DFT results

| crystal | space group | case | method | result |
|---|---|---|---|---|
| TaPt2SSe5 | P3m1 | Sb substituting for S, 1 in 4 | r2SCAN+SOC | density of states within about 0.4 eV of the Fermi energy 0.282 states/eV per atom |
| Sr3NbTi2O9 | P-3m1 | neutral O vacancy (next to 2 Ti), 30-atom cell | HSE12s | density of states within about 0.4 eV of the Fermi energy 0.210 states/eV per atom |
| Ru-Ni compound RuNi4 | I4/m | V_Ni^× defect, cell size N_atoms = 30 | optB88-vdW | density of states within about 0.4 eV of the Fermi energy 1.626 states/eV per atom |
| Ta-W compound Ta2W5 | C2/m | - | BEEF-vdW | density of states within about 0.4 eV of the Fermi energy 0.435 states/eV per atom |
| MgLaNi2Si2 (magnesium lanthanum nickel silicide) | C2/m | Zn_Ni defect, substituted fraction x = 1/8 | DFT (LDA) | density of states within about 0.4 eV of the Fermi energy 0.554 states/eV per atom |
| Mg5GaSn | P4/mmm | neutral Mg vacancy (14-fold site), 28-atom cell | DFT-r2SCAN | density of states within about 0.4 eV of the Fermi energy 0.242 states/eV per atom |
| PdZrMoSe6 (palladium zirconium molybdenum selenide) | Cm | B_i^× defect, cell size N_atoms = 27 | r2SCAN+SOC | density of states within about 0.4 eV of the Fermi energy 0.286 states/eV per atom |
| Pd2In3 | P-3m1 | As substituting for In (6-fold site), 1 in 18 | DFT-r2SCAN | density of states within about 0.4 eV of the Fermi energy 0.301 states/eV per atom |
| Ag3BiTe4 (silver bismuth telluride) | C2/m | Sb_Te defect (next to 4 Ag and 2 Bi), substituted fraction x = 1/12 | DFT-PBEsol | density of states within about 0.4 eV of the Fermi energy 0.430 states/eV per atom |
| MnAl12 | Im-3 | Ga substituting for Al, 1 in 24 | DFT-r2SCAN | density of states within about 0.4 eV of the Fermi energy 0.285 states/eV per atom |
| Co-Pd compound CoPd3 | P4/mmm | Zn_Pd defect (next to 12 Pd), substituted fraction x = 1/24 | DFT-PBEsol | density of states within about 0.4 eV of the Fermi energy 1.111 states/eV per atom; spin polarisation in the vicinity of the Fermi level -45.82 %; largest single-site spin moment (m_max) 2.055 μ_B |
| Ti4CoSn | P4/mcc | In substituting for Sn, 1 in 4 | DFT-PBEsol | density of states within about 0.4 eV of the Fermi energy 1.337 states/eV per atom |
| Mg2Au9Ag | P4/mmm | - | HSEsol | density of states within about 0.4 eV of the Fermi energy 0.239 states/eV per atom |
| TaVRh6 | P4/mmm | neutral H interstitial, 32-atom cell | DFT-HSE06 | density of states within about 0.4 eV of the Fermi energy 0.384 states/eV per atom |
| Ta2N | P-31m | O substituting for N (site 2 of 2), 1 in 9 | DFT-r2SCAN | density of states within about 0.4 eV of the Fermi energy 0.404 states/eV per atom |
| RuOs3P2O10 | C2/m | - | DFT-r2SCAN | density of states within about 0.4 eV of the Fermi energy 0.115 states/eV per atom; enthalpy of mixing ΔH_mix from the I41/amd end members Os2PO5 and Ru2PO5 -3.780 meV per atom |
| Zr2CuS4 (zirconium copper sulfide) | I4_1/amd | Zn_Cu defect, substituted fraction x = 1/4 | DFT-r2SCAN | density of states within about 0.4 eV of the Fermi energy 0.386 states/eV per atom |
| NaBaNb2O6 (sodium barium niobium oxide) | P4/mmm | - | DFT-r2SCAN | density of states within about 0.4 eV of the Fermi energy 0.182 states/eV per atom |
| hexagonal Pd2Ge | P-62m | - | rSCAN | density of states within about 0.4 eV of the Fermi energy 0.231 states/eV per atom |
| MgCuP (magnesium copper phosphide) | P6_3/mmc | Ga_Mg defect, 5.56% Ga substitution | DFT (LDA) | density of states within about 0.4 eV of the Fermi energy 0.114 states/eV per atom |
| NiAs-type PtSn | P6_3/mmc | Ag_Sn defect, substituted fraction x = 1/16 | WC | density of states within about 0.4 eV of the Fermi energy 0.364 states/eV per atom |
| rock-salt NbC | Fm-3m | - | SOGGA | density of states within about 0.4 eV of the Fermi energy 0.381 states/eV per atom |
| Ti-Nb-Au compound Ti5Nb2Au | I4/mmm | Zr_Ti defect (next to 8 Ti), substituted fraction x = 1/20 | BEEF-vdW | density of states within about 0.4 eV of the Fermi energy 1.571 states/eV per atom |
| cubic Laves phase NbCr2 | - | Cd_Nb defect, substituted fraction x = 1/8 | vdW-DF-cx | density of states within about 0.4 eV of the Fermi energy 0.954 states/eV per atom |
| Ta-Ni compound TaNi5 | Cmmm | Hf_Ta defect, substituted fraction x = 1/6 | DFT-HSE06 | density of states within about 0.4 eV of the Fermi energy 0.473 states/eV per atom |
| SrNiSnSi (strontium nickel tin silicide) | Pm | - | DFT-r2SCAN | density of states within about 0.4 eV of the Fermi energy 0.454 states/eV per atom; enthalpy of mixing ΔH_mix from the Cmcm end members SrNiSi2 and SrNiSn2 54.04 meV per atom |
| MnNi14Sn | P4/mmm | neutral O interstitial, 32-atom cell | SOGGA | density of states within about 0.4 eV of the Fermi energy 1.365 states/eV per atom; spin polarisation in the vicinity of the Fermi level -35.45 %; net spin magnetic moment per cell 19.14 μ_B; largest single-site spin moment (m_max) 3.138 μ_B |
| Rh-Ir compound RhIr3 | Fmmm | - | r2SCAN+SOC | density of states within about 0.4 eV of the Fermi energy 0.982 states/eV per atom |
| LTO La2NiO4 | - | Eu_La defect, 12.5% Eu substitution | DFT-r2SCAN | density of states within about 0.4 eV of the Fermi energy 0.145 states/eV per atom; spin polarisation in the vicinity of the Fermi level 99.90 %; net spin magnetic moment per cell 14 μ_B; largest single-site spin moment (m_max) 6.472 μ_B |
| Zr7C3N4 | Cm | V_Zr^× defect (site 1 of 7), cell size N_atoms = 42 | SOGGA | density of states within about 0.4 eV of the Fermi energy 0.254 states/eV per atom |
| V5RhSi2 (vanadium rhodium silicide) | P-4m2 | - | optB86b-vdW | density of states within about 0.4 eV of the Fermi energy 0.694 states/eV per atom |
| Ti-Ag compound Ti3Ag4 | I4/mmm | - | DFT-r2SCAN | density of states within about 0.4 eV of the Fermi energy 0.559 states/eV per atom; spin polarisation in the vicinity of the Fermi level 5.87 %; largest single-site spin moment (m_max) 0.743 μ_B |